## Lu₂NiSi₆ (Cmmm, no. 65)
r²SCAN results
calculated band gap: 0.0 eV

## YIr₃B (Pc, no. 7), (100) slab
RPBE results
RPBE adsorption energy of N: -0.90 eV